First-principles data

AgBi (space group P4/mmm) was studied in vdW-DF2, where its volume per atom equals 28.1 Å3/atom. Within PBEsol, SnRuSe4 (space group Cmmm) is found to have a D(E) averaged from about 0.4 eV below to about 0.4 eV above EF of 0.868 states/eV per atom. CoIr₂Ni₅Si₈ (space group Pm) was studied in r2SCAN, where its min. Si–1NN distance equals 2.221 angstrom and its longest Si bond length in the first coordination shell equals 2.700 angstrom. MgCd₂ZnS₄ (space group I-4) was studied in PBE, where its lowest zone-center optical phonon frequency (negative if imaginary) equals 64.64 1/cm, its mean electronic dielectric constant ε∞ equals 5.446 and its orientationally averaged refractive index in the long-wavelength limit equals 2.334. Within revPBE, a 2D sheet of TlGaSSe is found to have a computed Eg^dir of 1.098 eV. Within HSEsol, a 2D sheet of BiNbSe₄ is found to have a computed VBM–CBM gap of 0.00 eV. Cs₂LiSbI₆ (space group Fm-3m) ((001) plane strained biaxially by +1.5%, remaining dimensions unchanged) was studied in PBE+D4 (remark: doubtful), where its harmonic average of the effective mass of holes over crystal directions equals 0.944 m_e. FeNiBr4 (space group C2/m) was studied in rev-vdW-DF2, where its crystal density equals 5.026 g cm⁻³, its avg. NN distance rNN equals 2.556 angstrom, its unit-cell edge length a equals 12.42 angstrom, its lattice parameter b equals 3.665 angstrom, its cell parameter along the c axis equals 6.393 angstrom and its lattice angle β of the conventional cell equals 99.80 deg. Within r2SCAN+D3(BJ), BiSb₃Se₃Te₃ (space group R3m) ((001) biaxial strain, ε = -2.25%) is found to have a strain perpendicular to the (001) plane of 2.378 %. Within revPBE, ordered Ga₁.₅Al₀.₅O₃ (space group Cm) (remark: doubtful: it includes the strain energy of another functional's geometry) is found to have a formation energy from the elements of -1.90 eV/atom. A sheet of ZrSSe was studied in BLYP+SOC (remark: doubtful), where its electron affinity χ equals 4.91 eV. Within LDA, NbSe2F (space group Amm2) is found to have a volume per atom of 25.3 Å3/atom. Within LDA, ScRuFe₂O₆ (space group R3) (remark: doubtful) is found to have a D(E) averaged from about 0.2 eV below to about 0.2 eV above EF of 0.457 states/eV per atom, a spin polarization ratio near the Fermi energy of -60.87 % and a largest on-site spin moment of 3.431 μ_B. Mo3ReS4Se4 (space group P3m1) (-2.25% biaxial strain in the (0001) plane) was studied in vdW-DF2, where its net magnetization equals 0.02 μB/atom. Within PBEsol, HfZrSi₂O₈ (space group C2/m) is found to have a formation energy from the elements of -2.96 eV/atom. Within PBEsol, PbSi₂C₂Sn (space group P3m1) is found to have a D(E) averaged from about 0.2 eV below to about 0.2 eV above EF of 0.284 states/eV per atom. Co₃NiSi₄ (space group R3) was studied in revPBE, where its D(E) averaged from about 0.2 eV below to about 0.2 eV above EF equals 0.392 states/eV per atom. Within PBEsol, Ba₂ZrSnO₆ (space group P4/mmm) (+0.5% [100] uniaxial strain) (remark: doubtful) is found to have a harmonic average of the effective mass of holes over crystal directions of 1.327 m_e. ScInAl2N4 (space group P4/mmm) was studied in AM05 (remark: doubtful), where its harmonic average of the effective mass of holes over crystal directions equals 0.468 m_e. Within PBEsol, ordered ZnS₀.₈Se₀.₂ (space group R3m) (+1% [0001] uniaxial strain) is found to have a volume per atom of 20.0 Å3/atom. ScCu₂InO₄ (space group P-3m1) ((0001) biaxial strain, ε = +3%) was studied in PBEsol, where its energy relative to the unstrained structure equals 12.53 meV/atom. WVO₄ (space group Cmmm) was studied in vdW-DF2, where its electronic density of states at the Fermi level N(EF) equals 0.430 states/eV per atom, its spin polarization ratio near the Fermi energy equals 76.59 % and its largest on-site spin moment equals 1.812 μ_B. Within PBEsol, ScInGa2O6 (space group R3) (+0.75% biaxial strain in the (0001) plane) is found to have an electron effective mass of 0.28 m_e. Li2PbWO6 (space group P4/m) was studied in r2SCAN+rVV10, where its computed Eg^dir equals 0.758 eV. Within MACE-MPA-0 (machine-learned potential), LuDyFe4 (space group F-43m) is found to have a GH of 40.83 GPa, a Hill Young's modulus EH of 108.2 GPa, a single-crystal elastic constant C11 of 157.2 GPa, a single-crystal elastic constant C12 of 75.79 GPa, a single-crystal elastic constant C44 of 40.92 GPa and a ν (Hill average) of 0.325. SnGeSi₄N₈ (space group Pm) ((001) biaxial strain, ε = +1.5%) was studied in PET-MAD-S 1.6 (machine-learned potential), where its energy relative to the unstrained structure equals 5.648 meV/atom and its mean in-plane stress σ∥ (positive = tensile) equals 5.233 GPa. Within PBEsol, ordered Ti₀.₂₅Zr₀.₇₅O₂ (space group P-4m2) is found to have a volume per atom of 10.8 Å3/atom. Within PBE+D3(BJ), a sheet of GeSSe (+3% biaxial strain in its plane) (remark: doubtful) is found to have an electron affinity χ of 6.03 eV. WC-type TaC (space group P-6m2) was studied in WC, where its D(E) averaged from about 0.2 eV below to about 0.2 eV above EF equals 0.837 states/eV per atom and its ⟨vF⟩ equals 3.652 10⁵ m/s. Within LDA, WSTe (space group P-3m1) (-2.25% biaxial strain in the (0001) plane) is found to have a computed Eg^dir of 1.441 eV. Within MACE-MPA-0 (machine-learned potential), HfWCN (space group R3m) is found to have a volume per atom of 11.1 Å3/atom. Na3H6AsO7 (space group R3) was studied in MACE-MPA-0 (machine-learned potential), where its volume per atom equals 10.0 Å3/atom.